When gaseous ZnMe(OCH2CF3) (name: methyl(2,2,2-trifluoroethoxo)zinc) is calculated with ωB97X-D3(BJ), the centre-to-ligand Zn–C distance is 1.923 Å, the zinc–oxygen distance is 1.801 Å and the carbon–zinc–oxygen angle is 174 °.
When formation of the Nb(SH)⁻ product ion from gas-phase Nb(SH)2⁻ by SH loss is calculated with ωB97M-V//ωB97X-D3(BJ) (remark: not checked against measurements; a ground state's spin is unsure), the E_diss at 0 K is 4.20 eV.
When Sn-doped polar orthorhombic HfO2 (Pca2₁) with Sn on 12.5% of cation sites (unstressed, a single quasi-random Hf28Sn4O64 supercell, uniform P reversal in which polar and spacer layers trade places) is calculated with r2SCAN+rVV10 (remark: this method missed its lab check; real films switch at far lower fields), the intrinsic switching field from the maximum slope of the energy path, forward is 13.2 MV/cm and the intrinsic Ec from the steepest slope of the path (backward) is 13.5 MV/cm.
We ran r2SCAN+rVV10 on H2O/β-Si3N4(10-10) with 4.5 NH2 and 4.5 NH per nm² (0.76 intact molecules per nm²) and found that its deformation energy of the surface is 0.11 eV, its E_def(adsorbate) is 0.02 eV, its interaction energy between the distorted adsorbate and distorted surface is -0.73 eV, its nonlocal dispersion component of E_ads is -0.11 eV, its adsorption ΔZPE is 0.08 eV and its highest harmonic vibrational frequency of the adsorbate is 3832 cm⁻¹.
When an O atom (in C5H9O2; bonded to H and C; donating an H bond to O) of reacted acetylacetone (enol) (turned into C5H9O2 (with H from the slab, on Si)) on Si(100)-(2×1), with one H on each dimer atom (coverage 0.85 per nm²) is calculated with PBEsol ΔSCF on r2SCAN+rVV10 geometries (remark: not checked against measurements; other products may be lower), the core-level O 1s binding-energy shift (relative to O bonded to H and C in gaseous Hacac) is -1.39 eV.
When N on the O sublattice at the 180° domain boundary on (010) in polar orthorhombic Hf0.5Zr0.5O2 (Pca2_1, No. 29) (with the tetragonal pattern reversed and the polar layers in register, which is locally Pbca, cations ordered in planes that alternate along c, at +1% biaxial strain across the polar axis, charge -1, defect at (0.25, 0.75, 0.25) of the non-polar parent's cell, 3-fold O site, one defect per 53 Å² of wall, wall moving with oxygen crossing the cation plane) is calculated with LDA on r2SCAN+rVV10 geometries (remark: not checked against measurements; uncorrected for its images' field, which can attract the wall), the easier-direction activation barrier for a domain-wall step across the defect is 0.770 eV, the Ea for the wall step through the defect, harder direction is 0.820 eV, the ΔE_barrier for the DW to pass the defect, overall, easier direction is 0.834 eV and the overall energy barrier for the domain wall to pass the defect, harder direction is 0.863 eV.
We ran r2SCAN-D4/SMD//B3LYP-D4 on the aqueous cleavage of the Si-Si bond of SiH2(SiH3)-SiH3 (a cluster model of silicon) by water (3 further explicit waters, in pure water, direct path with no adduct) (remark: this method missed its lab check) and found that its effective activation Gibbs energy at 25 °C (maximum rise above the lowest preceding minimum, reactants included) is 124.9 kJ/mol and its lg(k/s⁻¹) per bond from Eyring theory in pure H2O at 25 °C is -9.1.
We ran DFT-r2SCAN on the Σ3 (111)[1-10] symmetric tilt CSL boundary in CsCl-type RuAl with Al substituted by Cu (replacing the most tightly squeezed aluminum atom, one solute atom for every 0.62 nm²) (remark: not checked against measurements) and found that its segregation energy relative to a substitutional site in bulk RuAl (negative = favorable segregation) is -0.47 eV.
We ran rev-vdW-DF2 on the I-transfer step from adsorbed SiI(CH3)3 to the Cu(111) surface, SiI(CH3)3* → Si(CH3)3* + I* and found that its TS Si···I distance (bond cleavage) is 3.02 Å, its magnitude of the imaginary vibrational wavenumber at the saddle point, slab kept rigid is 113 cm⁻¹, its q_ads(TS), net Bader charge is 0.00 e and its ΔE_ZPE‡ for the forward reaction is -0.02 eV.
When NH2 adsorbed on bare Rh(111) (coverage 1.01 per nm², intact) is calculated with r2SCAN+rVV10, the total Bader charge summed over the adsorbate atoms, net of nuclear charge is -0.25 e, the Φ(with adsorbate) − Φ(without adsorbate) is -0.48 eV and the absolute value of the Hirshfeld magnetic moment on the adsorbate is 0.00 μB.
When B1-phase GaN with Mg occupying 4.17% and Zr occupying 4.17% of cation sites (fully relaxed, single Ga44Mg2Zr2N48 SQS) is calculated with HSE06 on r2SCAN+rVV10 geometries (remark: the same calculation in r2SCAN+rVV10 missed its lab check), the relative energy with respect to the wurtzite phase is 819.8 meV per formula unit.
We ran r2SCAN ΔSCF on r2SCAN+rVV10 geometries on a surface Ti atom (bonded to 5 N, and to O of the adsorbate; 0.1 Å below the adsorbate-free surface's top heavy atom) beside intact adsorbed H2O2 on bare TiN (100) substrate (surface concentration Γ = 0.86 nm⁻²) (remark: its lab check passed, but had no case like this; its calibration, in a metal, may not carry over; at best metastable, as a reacted form is lower) and found that its Ti 2p3/2 core-level binding energy (CLBE, Fermi-level reference, aligned to one measured peak) is 454.83 eV.
When Te on Ru's site at the top of the slip by 1/3[1-100] on (0001) in Ru (space group P63/mmc) is calculated with DFT-r2SCAN (remark: not checked against measurements; the reference site may not be converged), the ΔE_seg (site adjacent to the fault plane, nearest position, negative = segregation favored) is -0.870 eV and the Δγ per 1% of sites (dilute random solution estimate) is -40.8 mJ/m².
When an O atom (bonded to 2 In and 1 Ga; 3.09 Å from the defect) at an O vacancy holding one H (charge +1; as H on metal; the missing O was bonded to 2 In and 1 Ga; nearest metals Ga at 1.8 Å, In at 2.2 Å, In at 3.0 Å, Ga at 3.7 Å and Ga at 3.7 Å) in a-InGaZnO4 is calculated with DFT-r2SCAN (remark: not checked against measurements; a learned potential made the glass; without the cell's charged background, about 0.2 eV higher per unit of positive charge; with the core hole its sign may differ), the initial-state O 1s core-level shift (CLS) from the mean O binding energy in the defect-free film is -0.32 eV and the initial-state oxygen 1s core-electron binding energy minus that of the same atom without the defect is -0.01 eV.
When a substitutional silicon impurity at the hafnium site in polar orthorhombic hafnium oxide (space group Pca21, #29) (charge -1, spin 1/2, about C1 symmetry, nucleus: O with 1 Si at 1.71 Å and 2 Hf at 2.11 to 2.23 Å, 1.71 Å from the atom with the most spin) is calculated with DFT-HSE06 (remark: the electron may be partly the host's own), the ¹⁷O isotropic hyperfine coupling constant is -52.9 MHz, the anisotropic ¹⁷O hyperfine coupling constant b (A∥ = a + 2b) is -7.70 MHz, the ¹⁷O nuclear quadrupole coupling e²Qq/h is 3.31 MHz, the ηQ is 0.84, the atomic spin population (Voronoi partitioning) is 0.049 electrons and the spin-up minus spin-down s occupation in the atom's PAW sphere is 0.006 electrons.
We ran r2SCAN+SOC on Au2TiAl (space group Fm-3m) (remark: not checked against measurements; the lattice has imaginary phonons at 295 K in one or more functionals) and found that its ballistic-limit conductance per cross-sectional area, current crossing the (001) plane is 0.527 ×10¹⁵ S/m², its ballistic-limit conductance per cross-sectional area, current crossing the (110) plane is 0.544 ×10¹⁵ S/m², its ballistic-limit conductance per cross-sectional area, current crossing the (111) plane is 0.580 ×10¹⁵ S/m² and its orientation-averaged ballistic conductance per unit area is 0.552 ×10¹⁵ S/m².